Calculated properties

α-cristobalite SiO2(101) with a single-silanol density of 4.9 nm⁻², band of the rock of CH3 bonded to Si (mixed with the antisymmetric Si-C stretch of CH3 bonded to Si; the 2nd highest in wavenumber of 3 such; 2 modes per cell) at the reacting site before the step O-SiMe3* + Si2Cl6 → O-Si(SiCl3)Cl2* + SiMe3Cl (earlier: SiMe3(NMe2) binds at O-H and loses NMe2 as HNMe2; SiCl3 = trichlorosilyl), 1.6 nm² cell by r²SCAN+rVV10 (remark: such values missed their lab check in r2SCAN+rVV10) => intensity-weighted centroid of the harmonic frequencies 763 cm-1, harmonic frequency of the deuterated isotopologue (D replacing H) 622 cm-1
monoclinic hafnia (P21/c), substitutional niobium impurity at the hafnium site next to a substitutional silicon impurity at the hafnium site, charge 0, spin 1/2, about C1 symmetry, nucleus: Nb with 7 O at 2.01 to 2.27 Å, part of the defect and with the most spin by r²SCAN on HSE06 geometries (remark: transition-metal guests' couplings missed their lab check; much of the isotropic part may be the PAW potential's error; the PAW potential put a test molecule's isotropic part far off; the orbital term is left out, and may be large; in a test radical the isotropic part was over 25% off the all-electron value) => isotropic HFCC of niobium-93 -268 MHz
4H-silicon carbide (P63mc), substitutional technetium impurity at the silicon site, 4H polytype, charge 0, spin 1/2, on the quasi-cubic site of Si, about C1 symmetry, nucleus: Si with 4 C at 1.87 to 1.89 Å, 3.12 Å from the atom with the most spin by HSE => site spin magnetisation (Voronoi-cell integration) 0.014 electrons, local s-channel spin population (PAW-sphere projection) 0.004 electrons, site-projected net spin of p character (PAW sphere) 0.008 electrons, integrated d spin density inside the atomic PAW sphere 0.001 electrons
a free-standing (100) film of 6 cation layers cut from polar orthorhombic (Pca21) ZrO2, polar axis c, with 1 H2O taken up on each face per 26 Å² cell by LDA on r²SCAN+rVV10 geometries (remark: the same calculation in r2SCAN+rVV10 missed its lab check; the bare film is only metastable) => energy of adsorption on the initially bare film, per H2O (negative when energetically favoured) -2.353 eV
Ru(CH2CHCHCH2)(PhEt) adsorbed on Ru(0001) precovered with 7.5 O per nm², 1.59 nm² cell, PhEt: ethylbenzene by RPBE//rev-vdW-DF2 (remark: the same calculation in rev-vdW-DF2 missed its lab check on clean surfaces; an adsorbate's ring lies on the surface, and has nearly left its metal; an adsorbed state may be short-lived; a bond is so stretched that an adsorbate may be little more than its pieces) => adsorption energy relative to that on the clean surface (positive = destabilized) 1.43 eV
AlTiN2 (I41/amd), chlorine trapped by the nitrogen vacancy, Cl next to 3 Al and 3 Ti and 2 N by PBEsol on rescaled r²SCAN geometries (remark: not checked against measurements; the small cell strains the interstitial, raising its energy) => E_b of interstitial Cl to the vacancy (no ZPE, E_b > 0 for attraction) 6.05 eV, trapping energy of interstitial chlorine at the vacancy (positive if trapping is favourable, including r2SCAN zero-point energy) 6.05 eV
a single Ir adatom at an A step (with a square microfacet) of Os(0001) by transition-state theory on PBEsol with r²SCAN+rVV10's prefactor (remark: the same calculation in r2SCAN+rVV10 missed its lab check on barriers) => rate constant k(25 °C) per path for terrace hops 0.10 s⁻¹, rate constant k(100 °C) per path for terrace hops 51 s⁻¹, rate constant k(250 °C) per path for terrace hops 63000 s⁻¹, rate constant k(400 °C) per path for terrace hops 3.3e+06 s⁻¹
reaction cyclo[C(CH3)(CHC(CH3)(O))OSi]* → SiOC(CH3)(CHC(CH3)(O))* on Rh(100) by RPBE//rev-vdW-DF2 (remark: further bonds break past the saddle) => transition-state energy relative to the adsorbed reactant 1.34 eV
reactant complex of the gas-phase protolysis Cu(dmap)2 + N2H4 → Cu(NH2NH)(dmap) + Hdmap, doublet; Hdmap: 1-dimethylamino-2-propanol, dmap: 1-dimethylamino-2-propoxide by ωB97M-V//ωB97X-D3(BJ) (remark: not checked against measurements) => relative enthalpy at 298 K (vs. separated reactants) -47.2 kJ/mol
Cu (Fm-3m), Ta-Ta pair (Ta on Cu's site), 108-site supercell, 2.68 Å apart, on lattice sites 2.53 Å apart, sharing 4 host neighbours by r²SCAN => local magnetic moment on Ta 0.00 μ_B
amorphous Ga-Zn oxide (Ga:Zn = 1:1), Ga atom (bonded to 4 O; 3.40 Å from the defect) at interstitial H (charge -1; as H on metal; nearest metals Ga at 1.6 Å, Zn at 2.1 Å, Ga at 2.9 Å, Zn at 3.0 Å and Zn at 3.3 Å) by HSE06 on r²SCAN geometries (remark: such values missed their lab check; a learned potential made the glass; usually not the lowest form at this charge) => C_Q(⁷¹Ga) 8.4 MHz
Ga-Zn-O in the amorphous phase (Ga:Zn at. ratio 2:1), Ga atom (with a share of the trapped electrons; neighbours O at 1.89, 1.90 and 1.97 Å; nearest metal Ga at 2.43 Å; 1.75 Å from the defect) at an O vacancy holding one H (charge -1; as H on metal; the missing O was bonded to 3 Ga; nearest metals Ga at 1.2 Å, Ga at 1.8 Å, Ga at 2.8 Å, Ga at 2.9 Å and Zn at 3.5 Å) by r²SCAN (remark: such values missed their lab check; a learned potential made the glass; metals trap two of the electrons) => C_Q(⁷¹Ga) -25.7 MHz, asymmetry η_Q of the quadrupole coupling tensor 0.74